Computed values

the gas-phase reaction MgCp(OiPr) → MgCp + OiPr by a collision-limit estimate on PBE0-D3(BJ) (remark: not checked against measurements) → common logarithm of an upper bound on the high-pressure-limit rate constant in s⁻¹ at 200 °C -23.8, common logarithm of an upper bound on the high-pressure-limit rate constant in s⁻¹ at 300 °C -16.5, common logarithm of an upper bound on the high-pressure-limit rate constant in s⁻¹ at 400 °C -11.4
Ag (space group Fm-3m), in shear on (111) along [11-2], other stresses relaxed by RPBE (remark: so low a stress is rough, and there may be a later peak) → true (Cauchy) shear stress when sheared by 15.8% 1.01 GPa, true (Cauchy) shear stress when sheared by 17.5% 0.98 GPa, true (Cauchy) shear stress when sheared by 21% 0.84 GPa
polar orthorhombic (Pca21) Hf0.5Zr0.5O2 with La on 12.5% of the cation sites, Ti on 6.25% of the cation sites and compensating vacancies on 3.12% of the O sites, stress-free, one quasi-random Hf13Zr13La4Ti2O62 cell, uniform polarization reversal with oxygen crossing the cation planes, through Pbcm by HSE06 on r2SCAN+rVV10 geometries (remark: not checked against measurements; includes an atom's hop to another site) → switching barrier E_b 200.0 meV per formula unit
pristine RuAl (110) facet, S atom (bonded to 2 Ru and Al of the surface) of adsorbed atomic S, coverage 1.00 × 10¹⁴ cm⁻² by RPBE ΔSCF on r2SCAN+rVV10 geometries (remark: not checked against measurements) → ΔE_B(S 2p3/2) relative to S bound to 2 H in H₂S(g), with the adsorbate-free work function φ added to the Fermi-referenced E_B -4.23 eV
amorphous In-Ga-Zn oxide (In:Ga:Zn = 5:1:3), In atom (bonded to 5 O and 1 H; to 6 O without the defect; 2.06 Å from the defect) at an O vacancy holding two H (charge 0; as two H on metals; the missing O was bonded to 2 In and 1 Zn; nearest metals In at 2.1 Å, In at 2.1 Å, Zn at 2.2 Å, In at 3.2 Å and Zn at 3.2 Å) by DFT (r2SCAN) (remark: not checked against measurements; a learned potential made the glass; with the core hole its sign may differ) → In 1s binding energy shift in the initial-state approximation, relative to the In mean in the pristine film 0.20 eV, initial-state In 1s core-level shift (CLS) from the same atom's binding energy in the pristine structure 0.45 eV
an isolated pair of neutral Ge and Os atoms, lowest electronic state found, classical scattering by the repulsive part of the potential, by centre-of-mass energy by scalar-relativistic MP2 (remark: not checked against measurements; less sure, as one determinant describes the pair poorly) → σ_MT(E = 100 eV) 4.56 Å²
bare (110)-oriented tungsten surface, ordered monolayer of the alcohol C4H10O (R-OH → RO* + ½ H2, R = butyl) by BEEF-vdW on rev-vdW-DF2 geometries (remark: not checked against measurements; a small difference, which magnifies errors) → ΔE per added molecule (3.54 → 4.04 molecules/nm², ΔE < 0 favorable) -1.7 eV, ΔE per added molecule (4.04 → 4.72 molecules/nm², ΔE < 0 favorable) -0.5 eV
a free-standing (111) film of 5 cation layers cut from polar orthorhombic (Pca21) HfO2, polar axis c, with 2 × (O replaced by 2 F) on each face per 45 Å² cell by one-shot HSE06 on r2SCAN+rVV10 orbitals and geometries (remark: not checked against measurements; it may have no barrier to the lower form; only metastable; the k-mesh can miss a band edge) → χ (bulk CBM, P⁺ surface) 2.76 eV, EA (bulk band edge, negative polar face) 4.41 eV
isolated slab of 6 cation layers cleaved from bulk rutile TiO₂ (P42/mnm) along the (100) plane, 3 adsorbed NH₃ per face in a 2×2 cell (54 Å²) by r2SCAN+rVV10 (remark: not checked against measurements) → abs. IP polar displacement, cations vs. anions, film center 0.070 Å, magnitude of the out-of-plane cation–anion polar displacement at the film center 0.000 Å
In₂O₃ in the amorphous phase, O atom (bonded to 4 In; 2.79 Å from the defect) at interstitial H (charge +1; as a hydroxyl; nearest metals In at 2.5 Å, In at 2.6 Å, In at 2.7 Å, In at 2.7 Å and In at 2.7 Å) by HSE06 on r2SCAN geometries (remark: such values missed their lab check; a learned potential made the glass; the sign means little, as η is near 1) → C_Q(¹⁷O) 2.03 MHz
anatase TiO2 with 1 La for Ti and 1 interstitial H in 8 formula units, lowest arrangement found, stress-free, space group P1, the ideal anatase cell's axes a ≤ b, single domain at 0 K and fixed strain by DFT-LDA (remark: the same calculation in r2SCAN+rVV10 missed its lab check; the cell is polar, so this may be a frozen ferroelectric's response) → ε_r along a between E = −1 and +1 MV/cm 37.7, induced polarization along the a axis at E = 1 MV/cm 3.25 μC/cm², volumetric energy density on charging to 1 MV cm⁻¹ along a 1.62 J/cm³
gas-phase reaction BCpCl2 → BCpCl + Cl by a collision-limit estimate on r2SCAN-D4//PBE0-D3(BJ) (remark: not checked against measurements) → common logarithm of an upper bound on the high-pressure-limit rate constant in s⁻¹ at 200 °C -34.9, common logarithm of an upper bound on the high-pressure-limit rate constant in s⁻¹ at 300 °C -25.9, common logarithm of an upper bound on the high-pressure-limit rate constant in s⁻¹ at 400 °C -19.5
the gas-phase dissociative electron attachment e⁻ + CrO2(OH) → CrO2 + OH⁻ by PBE0-D3(BJ)//ωB97X-D3(BJ) (remark: not checked against measurements; the double hybrid and the other functionals disagree) → thermochemical threshold at 0 K 2.25 eV
pristine C54 TiSi₂(001), surface Ti atom (bonded to 7 Si, and to O of the adsorbate; level with the adsorbate-free surface's top heavy atom) beside intact adsorbed acetone, coverage 0.64 × 10¹⁴ cm⁻² by r2SCAN ΔSCF on r2SCAN+rVV10 geometries (remark: its lab check passed, but had no case like this; the thin slab distorts; the surface is metastable, as it has a lower form; its calibration, in a metal, may not carry over) → E_B(Ti 2p3/2) (E_F = 0, calibrated to one experimental line) 453.93 eV
monolayer MoS2, after replacing 0.7 S per nm² by 2 O each, reaction S(surface) + O2(g) → 2 O(surface) + 1/2 S2(g), 1.40 nm² cell by HSE06//r2SCAN+rVV10 (remark: not checked against measurements) → mean reaction energy between zero coverage and this coverage -0.62 eV
an O vacancy near the interface of Al2O3 on Si(001), 4.3 Å into the amorphous Al2O3 from interface 1, the upper (001) face of Si against Al2O3, at a site bonded to 3 Al by hybrid DFT (HSE06) (remark: one site in one model; shallow levels aren't counted; includes a wider rearrangement of the stack; a lower structure may be missing) → charge state stable for all Fermi levels in the Si band gap 2 e